Calculated properties

formula  space group  method  result
ScHf5Zr3  P63/mcm  r²SCAN  L* (CIELAB colour) 78; a* value -1; CIELAB b* -3; chroma C* 3
KCd(NO2)3  R3, no. 146  r²SCAN  electron band mass 31.00 m_e
Hf4AuZnN2  P-6m2  r²SCAN  hyperbolic window width 0.00 eV; average interband contribution to Im(ε) in the 800–2500 nm range 31
Mg2Pd2InGa  Pmc2_1, no. 26  r²SCAN  hyperbolic window width 0.00 eV; average interband contribution to Im(ε) in the 800–2500 nm range 43
Li2TiIr2ZnGa2  P-4m2, no. 115  r²SCAN  distance between the nearest lithium and gallium atoms 2.54 Å; distance between the nearest lithium and zinc atoms 2.54 Å; distance between the nearest iridium and gallium atoms 2.59 Å; distance between the nearest titanium and iridium atoms 2.59 Å
Sc6Ge5  Ibam  r²SCAN  scandium 3d occupation number per atom 1.8; occupied Sc 3d band center relative to the Fermi level -1.66 eV; germanium 4s occupation number per atom 1.4; occupied Ge 4s band center relative to the Fermi level -8.27 eV; germanium 4p occupation number per atom 3.2; occupied Ge 4p band center relative to the Fermi level -2.13 eV
KNa2PO2S2  C2  HSE  calculated E_gap 4.63 eV
La3Mg2Sb3O14  R-3m, no. 166  r²SCAN  energy separation ΔE to the next valence band 0.00 eV
Ce3UO8  R-3m, no. 166  r2SCAN+U  magnetic polarization J 0.14 T; spin polarization P at the Fermi energy 100 %
HfNbMo14  Cmmm  r²SCAN  shortest Mo–Mo bond length 2.68 Å; distance between the nearest hafnium and molybdenum atoms 2.75 Å; distance between the nearest niobium and molybdenum atoms 2.75 Å
NiPtCuIn  F-43m, no. 216  r²SCAN  enthalpy of formation -0.20 eV/atom
BiIn2WO8  Cmmm  r²SCAN  Bi 6s contribution to N(EF) in states per eV per Bi atom 0.31; Bi 6p contribution to N(EF) in states per eV per Bi atom 0.019; In 5s contribution to N(EF) in states per eV per In atom 0.005; In 5p contribution to N(EF) in states per eV per In atom 0.010; W 5d contribution to N(EF) in states per eV per W atom 0.15; O 2p contribution to N(EF) in states per eV per O atom 0.11